alpha-quartz SiO2 in P3221, Mg on Si's site next to S on O's site, charge +2, atom: O with 1 S at 1.60 Å and 1 Si at 1.72 Å, 1.5 Å from the defect | PBEsol ΔSCF on r2SCAN geometries (remark: such values missed their lab check) | ΔBE(O 1s) vs. defect-free bulk 2.68 eV